Calculated properties

We ran a collision-limit estimate on r²SCAN-D4//PBE0-D3(BJ) on the gas-phase reaction W(OtBu)5 → W(OtBu)4 + OtBu (remark: not checked against measurements) and found that its upper bound on log10(k∞/s⁻¹) at 200 °C is -9.1, its upper bound on log10(k∞/s⁻¹) at 300 °C is -3.8 and its upper bound on log10(k∞/s⁻¹) at 400 °C is -0.1.
When the gas-phase reaction AlMe2(nBu) → AlMe2 + nBu is calculated with a collision-limit estimate on PBE0-D3(BJ) (remark: not checked against measurements), the upper bound on log10(k∞/s⁻¹) at 200 °C is -14.6, the upper bound on log10(k∞/s⁻¹) at 300 °C is -8.5 and the upper bound on log10(k∞/s⁻¹) at 400 °C is -4.3.
When the gas-phase reaction SiF3(OCH2CF3) → SiF3 + OCH2CF3 is calculated with a collision-limit estimate on ωB97M-V//PBE0-D3(BJ) (remark: not checked against measurements), the upper bound on log10(k∞/s⁻¹) at 200 °C is -38.1, the upper bound on log10(k∞/s⁻¹) at 300 °C is -27.9 and the upper bound on log10(k∞/s⁻¹) at 400 °C is -20.8.
When the gas-phase reaction PbCl → Pb + Cl is calculated with a collision-limit estimate on CCSD(T)//PBE0-D3(BJ) (remark: not checked against measurements; spin-orbit coupling is treated only roughly), the upper bound on log10(k∞/s⁻¹) at 200 °C is -19.0, the upper bound on log10(k∞/s⁻¹) at 300 °C is -13.2 and the upper bound on log10(k∞/s⁻¹) at 400 °C is -9.2.
We ran a collision-limit estimate on ωB97M-V//PBE0-D3(BJ) on the gas-phase reaction W(CF3)Cl5 → WCl5 + CF3 (remark: not checked against measurements; spin-orbit coupling is treated only roughly; at the collision or kT/h limit) and found that its upper bound on log10(k∞/s⁻¹) at 400 °C is 13.1.
When the gas-phase reaction BCl2(OiPr) → BCl2 + OiPr is calculated with a collision-limit estimate on r²SCAN-D4//PBE0-D3(BJ) (remark: not checked against measurements), the upper bound on log10(k∞/s⁻¹) at 200 °C is -39.9, the upper bound on log10(k∞/s⁻¹) at 300 °C is -29.6 and the upper bound on log10(k∞/s⁻¹) at 400 °C is -22.3.
We ran a collision-limit estimate on ωB97M(2)//PBE0-D3(BJ) on the gas-phase reaction BHCl2 → BCl2 + H (remark: not checked against measurements) and found that its upper bound on log10(k∞/s⁻¹) at 200 °C is -31.9, its upper bound on log10(k∞/s⁻¹) at 300 °C is -23.4 and its upper bound on log10(k∞/s⁻¹) at 400 °C is -17.4.
We ran a collision-limit estimate on ωB97M(2)//PBE0-D3(BJ) on the gas-phase reaction Sn(OH) → Sn + OH (remark: not checked against measurements; spin-orbit coupling is treated only roughly) and found that its upper bound on log10(k∞/s⁻¹) at 200 °C is -23.8, its upper bound on log10(k∞/s⁻¹) at 300 °C is -17.1 and its upper bound on log10(k∞/s⁻¹) at 400 °C is -12.3.
We ran a collision-limit estimate on ωB97M-V//PBE0-D3(BJ) on the gas-phase reaction Mn(triaz)2 → Mn(triaz) + triaz (triaz: 1,3-diisopropyltriazenido) (remark: not checked against measurements) and found that its upper bound on log10(k∞/s⁻¹) at 200 °C is -23.0, its upper bound on log10(k∞/s⁻¹) at 300 °C is -15.3 and its upper bound on log10(k∞/s⁻¹) at 400 °C is -9.9.
When the gas-phase reaction AsMe2(OMe) → AsMe2 + OMe is calculated with a collision-limit estimate on PBE0-D3(BJ) (remark: not checked against measurements), the upper bound on log10(k∞/s⁻¹) at 200 °C is -12.5, the upper bound on log10(k∞/s⁻¹) at 300 °C is -7.1 and the upper bound on log10(k∞/s⁻¹) at 400 °C is -3.4.
When the gas-phase reaction AlCl3(py) → AlCl3 + pyridine (py: pyridine) is calculated with a collision-limit estimate on ωB97M-V//PBE0-D3(BJ) (remark: not checked against measurements), the upper bound on log10(k∞/s⁻¹) at 200 °C is -0.7, the upper bound on log10(k∞/s⁻¹) at 300 °C is 2.6 and the upper bound on log10(k∞/s⁻¹) at 400 °C is 4.9.
When the gas-phase reaction GaCl3(AsH3) → GaCl3 + AsH3 is calculated with a collision-limit estimate on r²SCAN-D4//PBE0-D3(BJ) (remark: not checked against measurements), the upper bound on log10(k∞/s⁻¹) at 200 °C is 11.2, the upper bound on log10(k∞/s⁻¹) at 300 °C is 12.2 and the upper bound on log10(k∞/s⁻¹) at 400 °C is 12.9.
We ran a collision-limit estimate on PBE0-D3(BJ) on the gas-phase reaction [SnI2]2 → 2 SnI2 (remark: not checked against measurements) and found that its upper bound on log10(k∞/s⁻¹) at 200 °C is 6.4, its upper bound on log10(k∞/s⁻¹) at 300 °C is 8.7 and its upper bound on log10(k∞/s⁻¹) at 400 °C is 10.3.
When the gas-phase reaction Ta(NEt)(OiPr)3 → Ta(NEt)(OiPr)2 + OiPr is calculated with a collision-limit estimate on ωB97M(2)//PBE0-D3(BJ) (remark: not checked against measurements), the upper bound on log10(k∞/s⁻¹) at 200 °C is -32.8, the upper bound on log10(k∞/s⁻¹) at 300 °C is -23.3 and the upper bound on log10(k∞/s⁻¹) at 400 °C is -16.7.
When the gas-phase reaction Ag(mmp) → Ag + mmp (mmp: 1-methoxy-2-methyl-2-propoxo) is calculated with a collision-limit estimate on r²SCAN-D4//PBE0-D3(BJ) (remark: not checked against measurements), the upper bound on log10(k∞/s⁻¹) at 200 °C is -4.2, the upper bound on log10(k∞/s⁻¹) at 300 °C is -0.5 and the upper bound on log10(k∞/s⁻¹) at 400 °C is 2.0.
When the gas-phase reaction SnMe3(OEt) → SnMe2(OEt) + Me is calculated with a collision-limit estimate on CCSD(T)//PBE0-D3(BJ) (remark: not checked against measurements), the upper bound on log10(k∞/s⁻¹) at 200 °C is -13.6, the upper bound on log10(k∞/s⁻¹) at 300 °C is -8.0 and the upper bound on log10(k∞/s⁻¹) at 400 °C is -4.1.
We ran a collision-limit estimate on PBE0-D3(BJ) on the gas-phase reaction HfCp(NMe2)3 → Hf(NMe2)3 + Cp (remark: not checked against measurements) and found that its upper bound on log10(k∞/s⁻¹) at 200 °C is -24.2, its upper bound on log10(k∞/s⁻¹) at 300 °C is -16.5 and its upper bound on log10(k∞/s⁻¹) at 400 °C is -11.0.
When the gas-phase reaction Se(NEtMe)2 → Se(NEtMe) + NEtMe is calculated with a collision-limit estimate on CCSD(T)//PBE0-D3(BJ) (remark: not checked against measurements), the upper bound on log10(k∞/s⁻¹) at 200 °C is 0.6, the upper bound on log10(k∞/s⁻¹) at 300 °C is 4.1 and the upper bound on log10(k∞/s⁻¹) at 400 °C is 6.5.
When the gas-phase reaction PdCl → Pd + Cl is calculated with a collision-limit estimate on ωB97M(2)//PBE0-D3(BJ) (remark: not checked against measurements), the upper bound on log10(k∞/s⁻¹) at 200 °C is -16.1, the upper bound on log10(k∞/s⁻¹) at 300 °C is -10.9 and the upper bound on log10(k∞/s⁻¹) at 400 °C is -7.1.
We ran a collision-limit estimate on CCSD(T)//PBE0-D3(BJ) on the gas-phase reaction ZnClI → ZnI + Cl (remark: not checked against measurements) and found that its upper bound on log10(k∞/s⁻¹) at 200 °C is -30.1, its upper bound on log10(k∞/s⁻¹) at 300 °C is -21.9 and its upper bound on log10(k∞/s⁻¹) at 400 °C is -16.1.
We ran a collision-limit estimate on r²SCAN-D4//PBE0-D3(BJ) on the gas-phase reaction Ag(NH2) → Ag + NH2 (remark: not checked against measurements) and found that its upper bound on log10(k∞/s⁻¹) at 200 °C is -3.8, its upper bound on log10(k∞/s⁻¹) at 300 °C is -0.4 and its upper bound on log10(k∞/s⁻¹) at 400 °C is 1.9.
When the gas-phase reaction [Sc(SiMe3)3]2 → 2 Sc(SiMe3)3 is calculated with a collision-limit estimate on ωB97M(2)//PBE0-D3(BJ) (remark: not checked against measurements), the upper bound on log10(k∞/s⁻¹) at 200 °C is -17.7, the upper bound on log10(k∞/s⁻¹) at 300 °C is -10.7 and the upper bound on log10(k∞/s⁻¹) at 400 °C is -5.9.
When the gas-phase reaction B(iBu)3 → B(iBu)2 + iBu is calculated with a collision-limit estimate on CCSD(T)//PBE0-D3(BJ) (remark: not checked against measurements), the upper bound on log10(k∞/s⁻¹) at 200 °C is -24.4, the upper bound on log10(k∞/s⁻¹) at 300 °C is -16.3 and the upper bound on log10(k∞/s⁻¹) at 400 °C is -10.6.
We ran a collision-limit estimate on ωB97M(2)//PBE0-D3(BJ) on the gas-phase reaction MoCp(CO)2(NO) → Mo(CO)2(NO) + Cp (remark: not checked against measurements; far from the other functionals) and found that its upper bound on log10(k∞/s⁻¹) at 200 °C is -38.5, its upper bound on log10(k∞/s⁻¹) at 300 °C is -28.1 and its upper bound on log10(k∞/s⁻¹) at 400 °C is -20.8.